Computed values

tetragonal rubidium indium oxide (RbInO2) (I-42d) was studied in DFT-r2SCAN, where its magnetic moment equals 0.00 μB/atom.
trigonal Rh-Cu-Be compound RhCu2Be3 (P-3m1) was studied in DFT-r2SCAN, where its magnetic moment equals 0.00 μB/atom.
orthorhombic bismuth oxide (Bi2O3) (Pnma) was studied in r²SCAN+rVV10, where its magnetic moment equals 0.00 μB/atom.
tetragonal palladium rhodium sulfide (Pd7RhS8) (P-4) was studied in DFT-r2SCAN, where its magnetic moment equals 0.00 μB/atom.
Within DFT-r2SCAN, AlV2O4 (P21/m) is found to have a magnetic moment of 0.00 μB/atom.
YbHf6O10N2 (P1) was studied in r²SCANh, where its magnetic moment equals 0.00 μB/atom.
Within DFT-r2SCAN, hexagonal lutetium rhenium silicide (Lu2ReSi3) (P63/mmc) is found to have a magnetic moment of 0.00 μB/atom.
Within DFT-r2SCAN, trigonal Zr2Ta4InC4Bi (P3m1) is found to have a magnetic moment of 0.00 μB/atom.
trigonal Mg5RuTe36O78 (P3) was studied in DFT-r2SCAN, where its magnetic moment equals 0.00 μB/atom.
Within r²SCAN+D4, monoclinic gold bismuth antimonide (Au5Bi2Sb4) (C2/c) is found to have a magnetic moment of 0.00 μB/atom.
Within r²SCAN+U, Fe3Sb2O10 (P42/mnm) (remark: the magnetic order is undecided) is found to have a magnetic moment of 0.27 μB/atom.
Within DFT-HSE06, olivine-type Ca2SiS4 is found to have a magnetic moment of 0.00 μB/atom.
Within DFT-r2SCAN, tetragonal barium scandium chloride (Ba2ScCl7) (P42/m) is found to have a magnetic moment of 0.00 μB/atom.
monoclinic barium hafnium nitride (BaHf4N6) (P2/m) was studied in DFT-r2SCAN, where its magnetic moment equals 0.00 μB/atom.
orthorhombic zirconium aluminum telluride (Zr6AlTe) (Cmcm) was studied in DFT-r2SCAN, where its magnetic moment equals 0.00 μB/atom.
Within r²SCANh, orthorhombic lutetium magnesium aluminum selenide (LuMgAlSe4) (Imma) is found to have a magnetic moment of 0.00 μB/atom.
Within r²SCAN+rVV10, orthorhombic yttrium silicide (Y2Si3) (Immm) is found to have a magnetic moment of 0.00 μB/atom.
tetragonal bismuth magnesium aluminum telluride (Bi2Mg4Al8Te13) (I-4) was studied in r²SCAN+rVV10, where its magnetic moment equals 0.00 μB/atom.
Within DFT-r2SCAN, triclinic Ba18Y11RhMo6O54 (P-1) is found to have a magnetic moment of 0.00 μB/atom.
Within DFT-PBEsol, Zr7Pb3C4H4 (R-3m) is found to have a magnetic moment of 0.00 μB/atom.
Within r²SCAN+rVV10, triclinic potassium cadmium beryllium telluride (K12Cd5BeTe11) (P1) is found to have a magnetic moment of 0.00 μB/atom.
triclinic aluminum rhodium oxide (Al7RhO12) (P-1) was studied in DFT-HSE06, where its magnetic moment equals 0.00 μB/atom.
monoclinic Cs4In3AlSi2P8 (C2) was studied in r²SCAN+rVV10, where its magnetic moment equals 0.00 μB/atom.
Within DFT-r2SCAN, orthorhombic Pd3As2P4 (Pbca) is found to have a magnetic moment of 0.00 μB/atom.